Computed values

CH$_{3}$CH* → CH$_{3}$C* + H* step on the (001) face of Al/Cu-terminated η2-CuAl, indexed with b < c < a; rev-vdW-DF2 (remark: not checked against measurements); ΔE$_{r}$ (each adsorbed species calculated separately): 0.58 eV
Zn+Mo co-substituted rocksalt GaN (cation-site fractions: 25% Zn, 8.33% Mo), unstressed, disorder represented by a single Ga$_{32}$Zn$_{12}$Mo$_{4}$N$_{48}$ quasirandom cell; DFT (PBEsol) (remark: the same calculation in r2SCAN+rVV10 missed its lab check; an electronic state is unsure; a structure has almost no gap, so the k-mesh may be too coarse); total energy relative to the wurtzite structure: 599.1 meV per formula unit
short-circuited Mo(110)/wurtzite Al$_{0.67}$Sc$_{0.33}$N(0001)/Mo(110) capacitor, 8 cation planes thick, ordered alloy with zigzag chains of the rarer cation, bcc Mo strained to fit the film, abrupt single-domain model, with Al in place of all the outermost cations at its top interface, polarized toward the top interface; r2SCAN+rVV10 (remark: not checked against measurements); ratio of the out-of-plane polarization in the middle of the film to that of the bulk: 101 %
θ-CuAl$_{2}$(001) (Al-terminated)/α-quartz SiO$_{2}$(0001) (O-terminated) CSL interface with Mo in place of Cu, Γ = 1/1.08 atoms/nm², 3:5 interface supercell, twisted by 15°, SiO$_{2}$ lattice strained 3.5% and -0.4%; r2SCAN meta-GGA (remark: this method missed its lab check; an idealized interface, with no sites tried inside the SiO2; the partner has distorted; the conductor would break within itself first; the fracture surfaces are metastable; the bare oxygen-rich face may have a lower form); effect of solute on work of separation, per solute atom, Rice-Wang (positive = cohesion-enhancing, negative = embrittling), CuAl$_{2}$-side fracture surface carrying the solute: 0.71 eV; change in Griffith work of interfacial separation due to the solute, per unit area, solute on the CuAl$_{2}$ free surface after cleavage: 0.11 J m⁻²
monoclinic ZrO2 in P21/c, N on O's site, on the O site with 3 Zr neighbours at a mean 2.09 Å, net spin 1 μB at charge +2 and 0 μB at charge +1, in a metastable form at charge +2; HISS (remark: one charge is never the lowest (negative U); the host also self-traps holes; such values missed their lab check); vertical luminescence energy for valence-band hole capture, initial defect charge +1: 0.80 eV; vertical optical ionization energy, hole to the valence band, initial charge state +2: 3.69 eV
unsupported 8-cation-layer (011) slab cleaved from ferroelectric o-Hf$_{0.5}$Zr$_{0.5}$O$_{2}$ (Pca21), polar axis c, Hf and Zr in alternate planes, with 1 × (O added as a peroxide) on each face per 37 Å² cell, faces named by its polarization as cut; HSE06 on r2SCAN+rVV10 geometries (remark: not checked against measurements; the film left that phase as it relaxed, and what it became depends on the search; the k-mesh can miss a band edge); IP of the P+ surface: 7.29 eV; ionization energy of the negative polar surface: 7.28 eV; electron affinity χ of the positively poled surface: 1.82 eV; electron affinity χ of the negatively poled surface: 1.82 eV; computed electronic band gap (counting any surface states): 5.46 eV
reaction Hf(N(CH3)2)2(NH2)(Cp)* → Hf(HN(CH3)2)(N(CH3)2)Cp(NH)* on Hf/N-terminated HfN(100); optB88-vdW//rev-vdW-DF2 (remark: this method puts whole depositions too far uphill); ΔE$_{r}$ (each adsorbed species calculated separately): 0.95 eV
amorphous Ta$_{2}$O$_{5}$ with a surface OH density of 4.7 nm⁻², surface O atom (bonded to Ta, and to Si of the adsorbate; accepting an H bond from O; 1.1 Å below the adsorbate-free surface's top heavy atom) beside reacted SiH2Cl2 (split into ClH2Si (on O) and Cl (on Ta)), adsorbate coverage of 0.79 per nm²; r2SCAN ΔSCF on r2SCAN+rVV10 geometries (remark: its lab check passed, but had no case like this; one small patch, and a learned potential made the glass; the surface is metastable, as it has a lower form; other products may be lower); BE(O 1s) relative to E$_{vac}$ of the surface prior to adsorption (single-line experimental calibration): 535.75 eV; oxygen 1s core-electron binding energy shift (ΔCEBE) from the same level in the substrate: 0.52 eV; initial-state O 1s chemical shift referenced to the substrate signal: -0.22 eV; core-hole screening contribution to the O 1s BE shift relative to the substrate signal: 0.74 eV